Simulation summary

tetragonal ordered Hf2Al0.75Ga0.25 (space group P422) | RPBE (remark: doubtful: it includes the strain energy of another functional's geometry) | alloy formation enthalpy from the I4/mcm parent compounds Hf2Ga and Hf2Al -0.079 meV atom⁻¹